Calculated properties

| Crystal | System | Functional | Remark | Initial-state In 1s core-level binding energy shift relative to the In average in the defect-free film [eV] | Initial-state chemical shift of the In 1s XPS binding energy from the same atom's defect-free value [eV] |
|---|---|---|---|---|---|
| non-crystalline In-Zn oxide of metal composition In:Zn = 5:1 | In atom (bonded to 5 O; 3.75 Å from the defect) at an O vacancy (charge 0; the missing O was bonded to 2 In and 1 Zn; nearest metals Zn at 1.7 Å, In at 2.1 Å, In at 2.5 Å, Zn at 2.7 Å and In at 3.0 Å) | r2SCAN | not checked against measurements; a learned potential made the glass; it may ionize in a larger cell; with the core hole its sign may differ | 0.19 | -0.17 |
| non-crystalline In-Ga oxide of metal composition In:Ga = 2:1 | In atom (with a share of the trapped electrons; neighbours O at 2.13, 2.16, 2.23, 2.31 and 2.45 Å; nearest metal Ga at 2.72 Å; 1.86 Å from the defect) at an O vacancy (charge 0; the missing O was bonded to 2 In and 1 Ga; nearest metals Ga at 1.7 Å, In at 1.9 Å, In at 2.4 Å, In at 3.0 Å and Ga at 3.1 Å) | r2SCAN | not checked against measurements; a learned potential made the glass; with the core hole its sign may differ | 0.20 | 0.35 |